Simulation summary

When AuNiTa6 (space group Pm-3, no. 200) is calculated with DFT-r2SCAN, the color coordinate L* is 85, the a* is -2, the CIELAB b* is 0.00 and the chroma C* is 2. We ran DFT-r2SCAN on Sn4AgMg5 (space group P4/mmm, no. 123) and found that its color coordinate L* is 92, its a* is -1, its CIELAB b* is 2 and its chroma C* is 2. When SnPt2Ca2 (space group Immm, no. 71) is calculated with DFT-r2SCAN, the color coordinate L* is 74, the a* is 1, the CIELAB b* is 6 and the chroma C* is 6. When Sr2PdSn3 (space group Cm) is calculated with DFT-r2SCAN, the color coordinate L* is 78, the a* is -1, the CIELAB b* is 1 and the chroma C* is 1. When Zr5Sn3Sb (space group P63/mcm) is calculated with DFT-r2SCAN, the color coordinate L* is 73, the a* is 6, the CIELAB b* is -1 and the chroma C* is 6. We ran DFT-r2SCAN on NdS2 (space group P4/nmm, no. 129) and found that its color coordinate L* is 64, its a* is 16, its CIELAB b* is 34 and its chroma C* is 38. When PtInSb (space group F-43m) is calculated with DFT-r2SCAN, the color coordinate L* is 75, the a* is -1, the CIELAB b* is -9 and the chroma C* is 9. We ran DFT-r2SCAN on MoZn7 (space group Fm-3m) and found that its color coordinate L* is 76, its a* is -1, its CIELAB b* is -8 and its chroma C* is 8. We ran DFT-r2SCAN on Ag8Ga2Al3 (space group C2/m) and found that its color coordinate L* is 85, its a* is 0.00, its CIELAB b* is -1 and its chroma C* is 1. When Zn7Mg2Sr3 (space group R-3m, no. 166) is calculated with DFT-r2SCAN, the color coordinate L* is 87, the a* is 1, the CIELAB b* is 7 and the chroma C* is 7. We ran DFT-r2SCAN on Ga2Mo3NbC2 (space group P3m1, no. 156) and found that its color coordinate L* is 74, its a* is 5, its CIELAB b* is -3 and its chroma C* is 6. We ran DFT-r2SCAN on GaIn2Zn (space group R3m, no. 160) and found that its color coordinate L* is 93, its a* is -1, its CIELAB b* is -2 and its chroma C* is 2. We ran DFT-r2SCAN on Al3RuSc2 (space group R-3m, no. 166) and found that its color coordinate L* is 77, its a* is 3, its CIELAB b* is 2 and its chroma C* is 3. We ran DFT-r2SCAN on IrRuYbSi2 (space group I-4m2, no. 119) and found that its color coordinate L* is 74, its a* is 0.00, its CIELAB b* is 4 and its chroma C* is 4. When RuYLa (space group P21/c, no. 14) is calculated with DFT-r2SCAN, the color coordinate L* is 76, the a* is 0.00, the CIELAB b* is -1 and the chroma C* is 1. When NiTa2Te6 (space group C2/m, no. 12) is calculated with r2SCAN+rVV10, the color coordinate L* is 69, the a* is 3, the CIELAB b* is 3 and the chroma C* is 4.